First-principles data

Formula; Space group; Functional; Magnetization M [μB per atom]
Co2PtNi4; Imm2; DFT-r2SCAN; 1.0